Calculated properties

[LAK on r2SCAN geometries] underdense amorphous InGaZnO4 of density 5.24 g/cm³, O atom (bonded to 1 Ga and 2 Zn; 2.98 Å from the defect) at an O vacancy holding one H (charge -1; as H on metal; the missing O was bonded to 2 In and 2 Zn; nearest metals In at 1.5 Å, In at 2.1 Å, Zn at 2.5 Å, Zn at 2.6 Å and Ga at 3.9 Å) (remark: such values missed their lab check; a learned potential made the glass; metals trap two of the electrons, and in HSE06 such forms are almost never as stable as charge +1): nuclear quadrupole coupling constant C_Q of ¹⁷O = 2.85 MHz